{"formula": "adsorbate-free Al (111) facet", "case": "surface Al atom (bonded to 9 Al, and to W of the adsorbate; 0.1 Å below the adsorbate-free surface's top heavy atom) beside the adsorbed product of the step WF5* → WF4* + F* (earlier: WF6 dissociates at its bond to F), coverage 0.91 per nm²", "xc": "r2SCAN+rVV10", "remark": "not fully relaxed in its magnetic state; may be in another magnetic state; the product may have lower forms", "smallest bond length d(Al–Al) [Å]": 2.76, "max. Al-Al bond distance [Å]": 2.92, "Al–W(ads) bond length [Å]": 2.47}